| Crystal | Space group | Case | Method | Remark | Result | experiment |
|---|---|---|---|---|---|---|
| SnGe3S4 | Pm | - | rev-vdW-DF2 | - | enthalpy of formation -0.4 eV/atom | - |
| Li2Fe2B2O7 | P-31c | - | PBE+U | - | highest spin magnetic moment among all atomic sites 4.200 μ_B | - |
| P2Pd | I4/mmm | - | r2SCAN+rVV10 | without LO-TO splitting | highest-frequency Γ mode without LO–TO splitting 220 cm⁻¹ | - |
| La2Sc2InGa2N7 | Imm2 | on the lattice of Y2Sc2InGa2N7 | HSE06 | - | theoretical band gap 1.3 eV | - |
| rock-salt SnTe | Fm-3m | +2% biaxial strain in the (001) plane, other dimensions held | PBEsol | without LO-TO splitting | highest-frequency Γ mode without LO–TO splitting 25 cm⁻¹ | unstrained SnTe (rock salt, Fm-3m): zone-centre TO phonon 3.2 meV (4 K) |
| RbCoTiF7 | Cmcm | - | PBE+U | - | average volume per atom 14 Å³/atom | - |
| FeCo2Si6 | P-3m1 | - | PBEsol | - | a-axis lattice constant 3.758 Å; cell length c 9.249 Å; D_calc 5.024 g/cm3; mean NN distance 2.300 Å; shortest Co–neighbor distance in the first coordination shell 2.292 Å; longest Co bond length in the first coordination shell 2.317 Å | - |
| Al2AsP | R3m | - | PBEsol | without LO-TO splitting | highest-frequency Γ mode without LO–TO splitting 418 cm⁻¹ | - |
| Mn3RhN | Pm-3m | - | SevenNet-0 (machine-learned potential) | - | average volume per atom 12 Å³/atom | - |
| W2Mo3N5 | P-6m2 | +2.4% uniaxial strain along [0001] | PBE | doubtful | DOS(EF) 0.611 states/eV per atom; energy relative to the unstrained structure 9.833 meV/atom | - |
| zinc metasilicate | R32 | +3% [11-20] uniaxial strain | HSE06@PBE | - | theoretical minimum vertical band gap 5.537 eV | - |
| Cd2HfSnO6 | R3 | - | r2SCAN | - | average volume per atom 13 Å³/atom | - |
| CuBiH4 | Cmmm | at 3 GPa | LDA | - | DOS within ~0.2 eV of EF 0.231 states/eV per atom | - |
| LaScB2O6 | R-3 | - | PBEsol | - | hole effective mass (harmonic mean over directions) 1.782 m_e | - |
| diamond cubic tin | - | - | PBEsol | - | D_calc 5.634 g/cm3; mean NN distance 2.833 Å; a-axis lattice constant 6.541 Å; avg. NN distance at the Sn site (4 neighbors) 2.833 Å | density 5765 kg/m³ (α-Sn, 274 K), a = 6.489 Å (α) |
| IrCo2Ni | P4/mmm | - | r2SCAN | - | DOS within ~0.2 eV of EF 0.907 states/eV per atom; average electron speed at the Fermi level 3.549 10⁵ m/s; spin polarization around the Fermi energy -50.84 %; highest spin magnetic moment among all atomic sites 2.073 μ_B | - |
| Sn9Si3O16 | C222 | +3% biaxial strain in the (001) plane | PBEsol | doubtful | hole effective mass (harmonic mean over directions) 2.281 m_e | - |
| CoAgAl | I4mm | +0.8% [001] uniaxial strain | PBE | - | average electron speed at the Fermi level 4.372 10⁵ m/s; energy relative to the unstrained structure 0.185 meV/atom; uniaxial stress (tension positive) 0.542 GPa | - |
| TiSn2S3Se3 | P3m1 | ε_biax = +1.6% in the (0001) plane | PBE+D3(BJ) | doubtful: the gap is so narrow that the bands may be inverted | CBM effective mass 0.80 m_e | - |
| cubic zinc selenide | - | - | PBE+D3(BJ) | - | static εr 10 | static permittivity 9.12 (cubic, single crystal, 298 K, constant stress) |
| Mg | Im-3m | - | PBEsol | doubtful | average electron speed at the Fermi level 10.99 10⁵ m/s | - |
| tetragonal perovskite barium titanate | - | under 8 GPa pressure | GW (G₀W₀@PBE) | - | theoretical band gap 3.3 eV | BaTiO3 (tetragonal, P4mm) at ambient pressure: band gap 3.2 eV |
| CuGaO2 | P3m1 | - | LDA | - | magnetic moment 0.0 μ_B/atom | - |
| PdPtSi2 | Pmc2_1 | - | PET-OMat-S (machine-learned potential) | - | GH 61.23 GPa; polycrystalline Young's modulus (Hill) 162.8 GPa; Poisson's ratio from the Hill-averaged bulk and shear moduli 0.329; polycrystalline P-wave velocity 4.962 km/s; vt (polycrystal) 2.504 km/s; θD from the mean sound velocity 337.4 K | - |